Calculations on the reaction OH(surface) + HBr(g) → Br(surface) + H2O(g) on hydroxyl-terminated cubic bixbyite Y2O3(111) carrying 3.1 bridging OH groups per nm², after 0.5 OH groups per nm² were each replaced by one Br (cell area 1.94 nm²) with RPBE//r2SCAN+rVV10 (remark: not checked against measurements) yield a mean reaction energy (from zero up to this coverage) of -1.01 eV. Calculations on a vacancy of O next to a vacancy of O in alpha-quartz SiO2 in P3221 (net spin 0 μB at charge 0 and 1 μB at charge -1, in a metastable form at charge 0) with HISS (remark: this method missed its lab check) yield a transition level above valence band (0/-1) of 7.69 eV and a transition level below conduction band (0/-1) of 1.28 eV. With LC-ωPBE-D3(BJ)/SMD//B3LYP-D4, we obtain for the aqueous cleavage of the Si-O bond of Si(OSiH3)(OH)F-OSiH3 (a cluster model of SiO2) by water (helped by NH3) (3 further explicit waters, etchant at 1 mol/L, associative path) (remark: this method missed its lab check; the change with temperature is unreliable) a log10 of the Eyring rate per bond in s⁻¹ (80 °C, 1 mol/L of etchant) of 3.7. With PBE0-D3(BJ)//ωB97X-D3(BJ), we obtain for the gas-phase reaction Al(CH3O)(CH3)Cl + CH3OH → Al(CH3O)2Cl + CH4 a reaction enthalpy at 298 K of -115.2 kJ/mol. Calculations on an N atom (in C8H20N2OTa; bonded to 2 C and Ta) of the adsorbed product of the step O-Ta(NtBu)(NEt2)2* + H2O → O-Ta(NtBu)(NEt2)(OH)* + HNEt2 (earlier: Ta(NtBu)(NEt2)3 binds at O-H and loses NEt2 as HNEt2) on hydroxylated monoclinic HfO2(-111) surface (2.3 terminal OH/nm², 2.3 bridging OH/nm²) (adsorbed at an areal density of 0.76/nm²) with HSE06 ΔSCF on r2SCAN+rVV10 geometries (remark: not checked against measurements; the product may have lower forms) yield a core-level N 1s binding-energy shift (relative to N bonded to 2 C and Ta in gaseous Ta(NtBu)(NEt2)3) of 0.40 eV. With DD-PBE0 on HSE06 geometries, we obtain for the (Si_B–C_N) defect complex in hexagonal BN (at the measured lattice, charge +1, spin 1/2, about Cs symmetry, nucleus: N with 3 B at 1.43 to 1.46 Å, 3.21 Å from the atom with the most spin, mean of 2 alike) an isotropic ¹⁴N hyperfine coupling a of 1.72 MHz, an axial ¹⁴N hyperfine coupling b (A∥ = a + 2b) of 0.94 MHz, a quadrupole coupling eQVzz/h of ¹⁴N of -0.20 MHz and a net spin on the atom (in its Voronoi cell) of 0.015 electrons. Calculations on the (La_Al–C_O) defect complex in corundum (Al2O3) (charge +1, spin 1/2, about C1 symmetry, nucleus: O with 4 Al at 1.83 to 1.97 Å, 2.6 Å from the atom with the most spin) with r2SCAN on HSE06 geometries (remark: this charge is never the stable one; in a test radical the isotropic part was over 25% off the all-electron value) yield an isotropic ¹⁷O hyperfine coupling a of -26.7 MHz and an axial ¹⁷O hyperfine coupling b (A∥ = a + 2b) of -7.46 MHz. Calculations on the reaction MoO(acac)2* → Mo(acac)2* + O* on Mo(111) (acac: acetylacetonate) with r2SCAN+rVV10//rev-vdW-DF2 (remark: the same calculation in rev-vdW-DF2 missed its lab check) yield an activation barrier from the adsorbed reactant of 0.74 eV. With r2SCAN+rVV10, we obtain for the etch step (*Si)2(*SiH)Si• + NF3(g) → (*Si)2(*SiH)SiF + NF2(g) (the dangling bond taking F from NF3) on Si(100)-2×1 with the dangling bond of every dimer atom saturated by one H (in-plane cell area of 1.18 nm²) (remark: its k-points omit Γ, so the gap may be too wide) a lowest unoccupied level of the slab (after the step, with any gaseous product gone, relative to vacuum) of -3.78 eV. Calculations on the reactant complex of the gas-phase ligand exchange Mo((CH3)3CN)2Cl2 + AlH3 → MoH((CH3)3CN)2Cl + AlH2Cl (S = 0) with r2SCAN-D4//ωB97X-D3(BJ) (remark: not checked against measurements) yield an enthalpy at 298 K relative to the separated reactants of -127.3 kJ/mol. Calculations on an O atom (bonded to 1 In, 1 Ga and 1 Zn; 2.81 Å from the defect) at an O vacancy holding one H (charge +1; as H on metal; the missing O was bonded to 2 In and 2 Zn; nearest metals Zn at 1.9 Å, Zn at 2.0 Å, In at 2.2 Å, In at 2.4 Å and Ga at 3.3 Å) in amorphous In-Ga-Zn-O (In:Ga:Zn = 5:1:3) with LAK on r2SCAN geometries (remark: such values missed their lab check; a learned potential made the glass) yield a quadrupole coupling C_Q of ¹⁷O of 4.21 MHz. Calculations on an extra O atom in amorphous Ru46W28N26 (in one cell, at the most stable site, with nearby atoms W 2.08, W 2.09, W 2.12, W 2.29 Å away) with r2SCAN (remark: a most stable site has a host atom moved to another place, and a lower one may have been missed; a learned potential made the glass) yield a vibrational frequency of O in the fixed host (lowest of three modes) of 444 cm⁻¹, a vibrational frequency of O in the fixed host (middle of three modes) of 498 cm⁻¹ and a vibrational frequency of O in the fixed host (highest of three modes) of 560 cm⁻¹. With G0W0@ωB97X-D3(BJ)//ωB97X-D3(BJ), we obtain for gaseous MgCp(SMe) (name: (cyclopentadienyl)(methanethiolato)magnesium) a binding energy of occupied level 1 (counted from the highest, with levels of like energy grouped) of 8.4 eV. With binary-encounter-Bethe (BEB) theory on G0W0 levels//ωB97X-D3(BJ), we obtain for gaseous CI2 (name: diiodomethylene) (remark: not checked against measurements) a total electron-impact ionization cross section at 70 eV of 12.9 Å², a total electron-impact ionization cross section at 100 eV of 11.8 Å², a total electron-impact ionization cross section at 200 eV of 8.61 Å², a total electron-impact ionization cross section at 500 eV of 4.73 Å² and a total electron-impact ionization cross section at 1000 eV of 2.79 Å². Calculations on gaseous GaF(OH)2 (name: fluorodihydroxogallium) with G0W0@ωB97X-D3(BJ)//ωB97X-D3(BJ) (remark: not checked against measurements) yield a binding energy of occupied level 2 (counted from the highest, with levels of like energy grouped) of 12.9 eV, a binding energy of occupied level 3 (counted from the highest, with levels of like energy grouped) of 13.1 eV, a binding energy of occupied level 4 (counted from the highest, with levels of like energy grouped) of 13.2 eV, a binding energy of occupied level 5 (counted from the highest, with levels of like energy grouped) of 14.8 eV, a binding energy of occupied level 6 (counted from the highest, with levels of like energy grouped) of 16.2 eV and a binding energy of occupied level 7 (counted from the highest, with levels of like energy grouped) of 16.6 eV. With r2SCAN+rVV10, we obtain for a shorted capacitor of polar (Pca21) Hf0.5Zr0.5O2 (001) between Ag(110) electrodes (8 cation planes thick, ordered alloy, fcc Ag strained to fit the film, abrupt single-domain model, polarization counted from cubic fluorite) (remark: not checked against measurements) a lower principal strain of the electrode to fit the film (positive if tensile) of 4.9 % and a higher principal strain of the electrode to fit the film (positive if tensile) of 6.8 %. With HISS, we obtain for the (H_i–v_Ga) defect complex in β-Ga2O3 in C2/m (Ga site with O coordination number 4 and average bond distance 1.84 Å, supercell moment 2 μB for charge 0, 1 μB for charge -1, metastable atomic arrangement for charge 0) (remark: one charge is never the lowest (negative U); the spin is unsure; such values missed their lab check) a relaxation energy (charge 0, from the geometry of charge -1) of 1.34 eV, a Huang Rhys factor (charge 0, from the geometry of charge -1) of 34, an effective phonon energy (charge 0, along the 0/-1 configuration coordinate) of 35 meV, a relaxation energy (charge -1, from the geometry of charge 0) of 1.63 eV, a Huang Rhys factor (charge -1, from the geometry of charge 0) of 38 and an effective phonon energy (charge -1, along the 0/-1 configuration coordinate) of 39 meV. With rev-vdW-DF2, we obtain for the band of the Ga-O stretch of OH bonded to Ga (the higher in wavenumber of 2 such; one mode per cell) at the reacting site before the step O-H* + Si(OEt)4 → O-Si(OEt)3* + EtOH on amorphous InGaZnO4 with 6.9 OH/nm² (simulation cell of 1.2 nm²) (remark: such values missed their lab check in r2SCAN+rVV10; one small patch, and a learned potential made the glass) a harmonic wavenumber of 641 cm-1. Calculations on the (Si_N–B_Si) defect complex in beta-Si3N4 (3-fold Si-coordinated N site, mean distance 1.73 Å, total magnetic moment 0 μB for q = +2 and 1 μB for q = +1) with HISS (remark: such values missed their lab check) yield a relaxation energy (charge +2, from the geometry of charge +1) of 1.41 eV, a Huang Rhys factor (charge +2, from the geometry of charge +1) of 29, an effective phonon energy (charge +2, along the +2/+1 configuration coordinate) of 43 meV, a relaxation energy (charge +1, from the geometry of charge +2) of 1.77 eV, a Huang Rhys factor (charge +1, from the geometry of charge +2) of 37 and an effective phonon energy (charge +1, along the +2/+1 configuration coordinate) of 44 meV. Calculations on the gas-phase reaction Hf(N(CH3)2)3Cp + SiH(NH2)3 → HfH(N(CH3)2)3 + Si(NH2)3(cyclo[CHCHCHCHCH]) (second reactant: a molecular model of a hydride on nitride; surface modeled: silicon nitride) with ωB97X-D3(BJ) yield a Hf-H distance (new bond in the first product) of 1.90 Å, a Hf-H Mayer bond order (new bond in the first product) of 0.98, a Hirshfeld charge on the Hf in the first product of 0.61 e, a Si-C distance (new bond in the second product) of 1.91 Å, a Si-C Mayer bond order (new bond in the second product) of 0.92 and a Hirshfeld charge on the Si in the second product of 0.45 e. Calculations on Pd substituting for one Si atom in the outermost atomic layer of Si-terminated IrSi(011) (lattice constants ordered b < a < c) with rev-vdW-DF2 (remark: this method missed its lab check on pure metals; reference state: a whole plane shifted sideways, so it may depend on the slab's size) yield a segregation energy (from the like site 4.5 Å deep, negative if this site is favored) of -1.11 eV. With harmonic transition-state theory on rev-vdW-DF2, we obtain for the reaction CO* → C* + O* on Ru/Si-terminated CsCl-type RuSi(110) precovered with 14.4 Si per nm² (A = 0.97 nm²) (remark: this method missed its lab check on clean surfaces' barriers; an adsorbed state may be short-lived; the surface itself rearranges) a log10 of the forward rate constant in s⁻¹ (200 °C) of 1.1, a log10 of the forward rate constant in s⁻¹ (300 °C) of 3.1 and a log10 of the forward rate constant in s⁻¹ (400 °C) of 4.5. With r2SCAN+rVV10 on rescaled PBEsol geometries, we obtain for an open-type step running in the [11-2] direction on the (111) facet with nitrogen termination of TiN in Fm-3m (most stable PBEsol step-edge termination at mid-range chemical potentials (least coordinated atom: N, CN 3), N-deficient by 1 per step repeat unit referenced to crystal plus terraces, without reconstruction, 1 layer high, derived from the (7 11 9) vicinal face with 13.4 Å terraces) (remark: such dipoles came out smaller than the few measured ones) a step dipole moment per period (positive if it lowers the work function) of 2.757 D. With PBEsol ΔSCF on r2SCAN geometries, we obtain for the (F_O–F_O) defect complex in wurtzite BeO in P6_3mc (charge -2, atom: F with 2 Be at 1.52 to 1.68 Å, part of the defect) (remark: such values missed their lab check, which had only other elements) a core-level F 1s binding-energy shift (relative to F on O's site at charge +1) of -4.36 eV.